| Crystal | Symmetry | Case | Method | Remark | Result |
|---|---|---|---|---|---|
| Mn2FeB2 | P4/mbm | - | DFT-r2SCAN | - | site magnetic moment (max.) 2.37 μ_B; magnetization 1.71 T; abs((N_↑ − N_↓)/(N_↑ + N_↓)) at EF 43 %; lowest energy among non-FM spin configurations, referenced to FM 50 meV per magnetic atom |
| SiB2CS2 | P3m1 | - | the RPA on formation and cohesion (on r²SCAN's orbitals) | - | RPA atomization energy per atom 5.16 eV atom⁻¹; RPA energy of formation ΔEf -0.46 eV atom⁻¹ |
| ZnZrN | P3m1 | - | DFT-r2SCAN | - | crystallographic density Dx 6.24 g/cc; energy above the convex hull of competing phases 631 meV/atom; cohesive energy per atom 4.65 eV atom⁻¹; density of states at the Fermi energy 0.38 per eV per atom |
| MnMoN | Pmn2_1 | - | DFT-r2SCAN | - | crystallographic density Dx 7.93 g/cc; energy above the convex hull of competing phases 61 meV/atom; cohesive energy per atom 4.95 eV atom⁻¹; density of states at the Fermi energy 0.21 per eV per atom |
| CuTaO3 | C2/m | - | DFT-r2SCAN | - | E_f -2.23 eV atom⁻¹ |
| Rb2CoO3 | Cmce | - | DFT-HSE06 | - | site magnetic moment (max.) 2.96 μ_B; magnetization 0.00 T; lowest energy among non-FM spin configurations, referenced to FM -200 meV per magnetic atom |
| PtGaAlO5 | P-1 | - | DFT-r2SCAN | - | theoretical band gap 2.17 eV |
| CuPdO2 | I4122 | - | r²SCAN+U | - | stabilization energy of the best altermagnetic state over the best non-altermagnetic state -3.1 meV per magnetic atom |
| NaLiHgO2 | P4/nmm | - | DFT-HSE06 | - | theoretical smallest valence-to-conduction band separation at the same k-point 3.65 eV |
| AuGeSe3 | P4/nmm | - | r²SCAN+rVV10 | - | crystallographic density Dx 8.04 g/cc; energy above the convex hull of competing phases 188 meV/atom; cohesive energy per atom 3.22 eV atom⁻¹; density of states at the Fermi energy 0.38 per eV per atom |
| LaGeO2(PO4) | P2_1/c | - | r²SCAN+rVV10 | - | crystallographic density Dx 4.69 g/cc; energy above the convex hull of competing phases 162 meV/atom; cohesive energy per atom 5.92 eV atom⁻¹ |
| NaCuNi3O8 | R-3m | spin polarization neglected | r²SCAN+U | - | E_f -0.86 eV atom⁻¹ |
| YMo4N5 | Pmc2_1 | - | DFT-r2SCAN | - | crystallographic density Dx 7.44 g/cc; energy above the convex hull of competing phases -3 meV/atom; cohesive energy per atom 5.91 eV atom⁻¹; density of states at the Fermi energy 0.23 per eV per atom |
| SrCoMoN3 | Cc | - | r²SCAN+rVV10 | - | site magnetic moment (max.) 1.63 μ_B; magnetization 0.00 T; lowest energy among non-FM spin configurations, referenced to FM -60 meV per magnetic atom |
| Ti2SeS2 | I4/mmm | - | r²SCAN+rVV10 | - | E_f -1.37 eV atom⁻¹ |
| CrSnF7 | P21/c | - | r²SCAN+U+rVV10 | - | crystallographic density Dx 4.76 g/cc; energy above the convex hull of competing phases 23 meV/atom |
| CaVN2 | R-3m | - | DFT-PBEsol | - | compression modulus 193 GPa |
| PbBeF6 | P-1 | - | DFT-r2SCAN | the crystal is unstable | decomposition energy per F2 released 1.83 eV per molecule |
| NiZnP2 | Cmcm | - | DFT-r2SCAN | - | shear modulus of elasticity 33 GPa; elastic modulus 88 GPa |
| CoNbF6 | Cmmm | - | r²SCAN+U | the magnetic order is undecided | site magnetic moment (max.) 2.60 μ_B; magnetization 0.33 T; lowest energy among non-FM spin configurations, referenced to FM 0.0 meV per magnetic atom |
| Co2IrO4 | Pbca | - | r²SCAN+U | - | E_f -1.05 eV atom⁻¹ |
| ScMn3P3 | Cmc21 | - | r²SCAN+rVV10 | - | E_f -0.81 eV atom⁻¹ |
| HfNiAs2 | Pnnm | - | r²SCAN+rVV10 | - | cell volume per atom 17.7 Å³/atom |
| Cs4(CN)I3 | Cm | - | diffusion Monte Carlo on cohesion (with LDA's fixed nodes, against r²SCAN) | - | DMC correction to the cohesive energy 0.14 eV atom⁻¹ |